crystal  symmetry  functional  remark  magnetic moment per atom [Bohr magnetons per atom]
Ti4GaGe  Pmma  r²SCAN  the magnetic order is undecided  0.08
Chevrel-phase YbMo₆S₈  -  r²SCAN  the magnetic order is undecided  0.04
Ni4IrB3  I4/mcm  r²SCAN  -  0.00
NiAu₇In  P312  r²SCAN  -  0.00
Ho3As5O12  R3  HSE06  4f moments left out  0.00
Ac2Pd6Si  Fm-3m  r²SCAN  -  0.00
KSc₃O₄  R-3m  r²SCAN  -  0.00
VO  Fm-3m  r²SCAN  -  0.00
Cd(OH)Cl  P6₃mc  r2SCAN+rVV10  -  0.00
LaCu₁₆Ga₈Al₇Te₃₂  P-4  HSEsol  -  0.00
HfTi₃Ge₄Sb₄  Pmma  r²SCAN  -  0.00
Na3BiTe3  P213  r2SCAN+rVV10  -  0.00
HfTi₂C₂  R-3m  r²SCAN  -  0.00
Ti4ON  I41md  r2SCAN+rVV10  -  0.00
FeCo2B  Pnma  r²SCAN  -  1.39
KHfTi₂N₄  P2₁/m  r²SCAN  -  0.00
Zn₄S₃Cl₂  Pmn2₁  r2SCAN+rVV10  -  0.00
LiCuMgSiO₄  C222₁  HSE06  -  0.00
Ta₃Be₂Si  Fddd  r²SCAN  -  0.00
Zr6Pd16Si7  Fm-3m  r²SCAN  -  0.00
Ti₉C₆Sb₂  C2/m  r²SCAN  the magnetic order is undecided  0.03
HgCd₂ZnO₄  I-4  r²SCAN  -  0.00
NiIrGe₂  C2/m  r²SCAN  -  0.00
Zr₈C₇Sb₂  P-3m1  PBEsol  -  0.00